DFT results

Within r2SCAN+rVV10, a shorted capacitor of tetragonal (P4mm) PbTiO3 (001) between SrO-ended SrRuO3(001) electrodes (17 cation planes thick, ending in TiO2, cubic perovskite SrRuO3 strained to fit the film, abrupt single-domain model, with Hf in place of all the outermost cations at its top interface, polarized toward the top interface) (remark: not checked against measurements; sensitive to spin; a band edge is near the Fermi level in r2SCAN+rVV10, so carriers may spill into the film; sensitive to spin in the reference capacitor; carriers spilled into the film in r2SCAN+rVV10, so barriers and fields reflect a pinned band edge, not the interface in the reference capacitor) is found to have a shift of the top interface's electron barrier from the stoichiometric interface's of 0.19 eV.